bare Ru(0001) vs. methylated a-SiO2 as a SiOCH model (2.8 nm⁻² Si-CH3, 1.4 nm⁻² OH), initial uptake of bis(ethylcyclopentadienyl)ruthenium after the inhibitor diethyl sulfide (100 Pa; a full layer wherever it stays), precursor pressure of 10 Pa by transition-state theory on optB88-vdW//r²SCAN+rVV10 (no better than guessing on published processes) (remark: r2SCAN+rVV10 missed its lab check on sticking probabilities; first steps on ideal surfaces, not a film's selectivity; one patch of a glass that a learned potential made; the slab may have a lower form; this approach missed its lab check on selectivity; uptake on Ru(0001) is rough; uptake on SiOCH may be too high) → log10[uptake rate on Ru(0001) / uptake rate on SiOCH] at 250 °C 6.8, log10[uptake rate on Ru(0001) / uptake rate on SiOCH] at 350 °C 4.9